- mono-H-terminated Si(111), one H per top-layer Si, etch step (*Si)SiHF2 + HF(g) + H2O(g) → *SiH + H2O(g) + SiHF3(g) (HF breaking the last Si-Si back bond, with H2O as the proton's relay), simulation cell with a 1.15 nm² cross-section parallel to the surface: transition-state theory on r²SCAN+rVV10 (remark: this method missed its lab check on barriers) log10 of the kinetic constant in s⁻¹ for the adsorbed molecule passing over the barrier at 25 °C -5.8, log10 of the kinetic constant in s⁻¹ for the adsorbed molecule passing over the barrier at 250 °C 1.3, log10 of the kinetic constant in s⁻¹ for the adsorbed molecule passing over the barrier at 600 °C 5.0
- Ge monolayer on Si(001)-(2×1), bare except at the reaction site, reaction GeH3* → GeH2* + H* (decomposition of an adsorbed fragment; the group's H moves to a surface Ge atom that is three or more bonds from its site, and its Ge atom bonds to a surface Ge atom that is two bonds from its site) at the two atoms of one dimer (Ge-GeH3 and Ge-H), cell cross-section 2.36 nm² parallel to the surface: transition-state theory on rev-vdW-DF2//r²SCAN+rVV10 (remark: r2SCAN+rVV10 missed its lab check on barriers; a state with two lone dangling bonds may have a lower, spin-polarized form) log10[k(400 °C)/s⁻¹] 4.6, log10[k(600 °C)/s⁻¹] 6.3, log10[k(800 °C)/s⁻¹] 7.4, log10[k(1000 °C)/s⁻¹] 8.2
- SiO2(101) (α-cristobalite) with a surface hydroxyl density of 4.9 nm⁻² in the form of single silanols, etch step (*O)3Si(OH) + HF(g) + H2O(g) → (*O)2SiF(OH) + *OH + H2O(g) (HF breaking the Si-O back bond, with H2O as the proton's relay), simulation cell with a 1.63 nm² cross-section parallel to the surface: transition-state theory on HSE06-D3(BJ)//r²SCAN+rVV10 (remark: r2SCAN+rVV10 missed its lab check on barriers; the products lie above the transition state) log10 of the kinetic constant in s⁻¹ for the adsorbed molecule passing over the barrier at 25 °C -9.1, log10 of the kinetic constant in s⁻¹ for the adsorbed molecule passing over the barrier at 250 °C -0.3, log10 of the kinetic constant in s⁻¹ for the adsorbed molecule passing over the barrier at 600 °C 4.3